First-principles data

Q: What does DFT-r2SCAN give for an O atom (bonded to 1 In and 2 Ga at 1.84 to 2.32 Å) in low-density amorphous InGaZnO4 (5.53 g/cm³) (defect-free, quenched sample 2) (remark: such values missed their lab check; a learned potential made the glass)?
A: The ¹⁷O quadrupolar coupling constant C_Q is 5.81 MHz and the electric-field-gradient (EFG) asymmetry η is 0.56.